DFT results

Calculations on the dissociation of adsorbed CH<sub>3</sub>NH<sub>2</sub> into adsorbed CH<sub>2</sub>NH<sub>2</sub> and H on Ru(10-15) with r2SCAN+rVV10//rev-vdW-DF2 (remark: the same calculation in rev-vdW-DF2 missed its lab check) yield an E<sub>TS</sub> − E<sub>IS</sub>, with the adsorbed reactant as initial state of 0.45 eV and a transition-state energy referenced to the vapor-phase reactant of -1.27 eV.
Calculations on (CH3)2NNH2(a) → N(CH3)2(a) + NH2(a), TiN(100), N/Ti termination with RPBE//rev-vdW-DF2 yield an E<sub>TS</sub> − E<sub>IS</sub>, with the adsorbed reactant as initial state of 0.43 eV and a transition-state energy referenced to the vapor-phase reactant of 0.40 eV.
Calculations on the reaction CH3CHCHN(CH3)CH3* → N(CH3)2* + CH3CHCH* on Ni/Si-terminated NiSi(111) with RPBE//rev-vdW-DF2 yield an E<sub>TS</sub> − E<sub>IS</sub>, with the adsorbed reactant as initial state of 0.81 eV and a transition-state energy referenced to the vapor-phase reactant of 0.35 eV.
Calculations on the surface reaction BC(ads) → B(ads) + C(ads) on Mo(321) with optB88-vdW//rev-vdW-DF2 (remark: the same calculation in rev-vdW-DF2 missed its lab check; only an estimate, as no saddle converged) yield an E<sub>TS</sub> − E<sub>IS</sub>, with the adsorbed reactant as initial state of 0.95 eV.
With RPBE//rev-vdW-DF2, we obtain for the reaction N2H4* → 2 NH2* on N-terminated ε-TaN(10-11) an E<sub>TS</sub> − E<sub>IS</sub>, with the adsorbed reactant as initial state of 0.28 eV and a transition-state energy referenced to the vapor-phase reactant of -0.89 eV.
Calculations on the reaction Ir(C2H4)(Cp)* → Ir(Cp)* + C2H4* on Ir(211) with optB88-vdW//rev-vdW-DF2 (remark: the same calculation in rev-vdW-DF2 missed its lab check) yield an E<sub>TS</sub> − E<sub>IS</sub>, with the adsorbed reactant as initial state of 0.36 eV.
With rev-vdW-DF2, we obtain for RhH* -> Rh* + H* on RhAl(110) terminated by both Al and Rh (remark: this method missed its lab check) an E<sub>TS</sub> − E<sub>IS</sub>, with the adsorbed reactant as initial state of 0.14 eV.
With optB88-vdW//rev-vdW-DF2, we obtain for the reaction TaH3(Cp)* → TaH3* + (Cp)* on Si-terminated TaSi2(10-12) (remark: the same calculation in rev-vdW-DF2 missed its lab check; the surface itself rearranges; a much lower path may exist; DFT didn't follow the whole path) an E<sub>TS</sub> − E<sub>IS</sub>, with the adsorbed reactant as initial state of 2.42 eV.
With optB88-vdW//rev-vdW-DF2, we obtain for the reaction SiClF* → SiF* + Cl* on Si-terminated tetragonal MoSi2(112) (remark: the same calculation in rev-vdW-DF2 missed its lab check) an E<sub>TS</sub> − E<sub>IS</sub>, with the adsorbed reactant as initial state of 0.34 eV.
With r2SCAN+rVV10//rev-vdW-DF2, we obtain for the reaction CH3CH(CH3)C(CH3)CH3* → CH3C(CH3)C(CH3)CH3* + H* on Al-terminated RuAl(100) (remark: the same calculation in rev-vdW-DF2 missed its lab check) an E<sub>TS</sub> − E<sub>IS</sub>, with the adsorbed reactant as initial state of 1.10 eV.
With rev-vdW-DF2, we obtain for the reaction MoO(NH2)Cl4* → MoOCl4* + NH2* on Mo/N-terminated β-Mo2N(001) (remark: this method missed its lab check; the barrier may be too low, as DFT didn't follow the whole path) an E<sub>TS</sub> − E<sub>IS</sub>, with the adsorbed reactant as initial state of 0.42 eV.
With optB88-vdW//rev-vdW-DF2, we obtain for splitting of chemisorbed SiF<sub>3</sub>CH<sub>3</sub> into adsorbed SiF<sub>2</sub>CH<sub>3</sub> and a fluorine adatom on Si-terminated C54-type TiSi<sub>2</sub>(111) (remark: the same calculation in rev-vdW-DF2 missed its lab check) an E<sub>TS</sub> − E<sub>IS</sub>, with the adsorbed reactant as initial state of 0.99 eV and a transition-state energy referenced to the vapor-phase reactant of 0.63 eV.
With optB88-vdW//rev-vdW-DF2, we obtain for the elementary step SiCl<sub>2</sub>F<sub>2</sub>* → SiClF<sub>2</sub>* + Cl* on the Si-terminated (011) surface of PtSi (axes b < a < c) (remark: the same calculation in rev-vdW-DF2 missed its lab check) an E<sub>TS</sub> − E<sub>IS</sub>, with the adsorbed reactant as initial state of 0.49 eV and a transition-state energy referenced to the vapor-phase reactant of 0.06 eV.
With RPBE//rev-vdW-DF2, we obtain for the splitting of surface-bound SiO into adsorbed oxygen and silicon atoms on W(110) an E<sub>TS</sub> − E<sub>IS</sub>, with the adsorbed reactant as initial state of 0.13 eV and a transition-state energy referenced to the vapor-phase reactant of -2.65 eV.
Calculations on the dissociation of adsorbed PFO into adsorbed PF and O on Rh(111) with rev-vdW-DF2 (remark: this method missed its lab check) yield an E<sub>TS</sub> − E<sub>IS</sub>, with the adsorbed reactant as initial state of 1.29 eV.
With r2SCAN+rVV10//rev-vdW-DF2, we obtain for the reaction Ti(CH3)(Cp)* → Ti(CH3)* + (Cp)* on Si-terminated TiSi(210) (axes b < c < a) (remark: the same calculation in rev-vdW-DF2 missed its lab check; the saddle has no imaginary mode on a rigid slab; DFT didn't follow the whole path) an E<sub>TS</sub> − E<sub>IS</sub>, with the adsorbed reactant as initial state of 1.85 eV.